Within r2SCAN + SOC, CaAuSb (P63mc) (remark: The undoped crystal's own electrons and holes change the coefficient by 10 μV/K or more up to 10²⁰ per cm³ at 300 K, up to 10²⁰ at 600 K and up to 10²⁰ at 900 K, and the second set's often at heavier doping and lower temperature too. Those values, of which some even have their sign reversed, hang on the overlap, and on giving electrons and holes the same relaxation time. r2SCAN can close a real gap) is found to have a undoped carriers of each sign (300 K) of 2.3e+19 per cm³, a undoped carriers of each sign (600 K) of 3.9e+19 per cm³ and a undoped carriers of each sign (900 K) of 7e+19 per cm³.

cubic lithium zinc antimonide (F-43m) was studied in r2SCAN meta-GGA (remark: signs depend on the cell's orientation), where its ions' part of the Pockels coefficient (r41) equals 1.34 pm/V.

V2SiO5 (Fddd) (at 300 K) was studied in r2SCAN+U, where its cubic forces at classical thermal displacements percent of harmonic equals 14, its four phonon percent of heat carrying phonons scattering equals 7 and its tunnelling percent of conductivity equals 7.

Within r2SCAN meta-GGA, YAlCO (P63mc) (at 300 K) is found to have a lattice thermal conductivity (a) of 20 W/(m K), a lattice thermal conductivity (b) of 20 W/(m K) and a lattice thermal conductivity (c) of 21 W/(m K).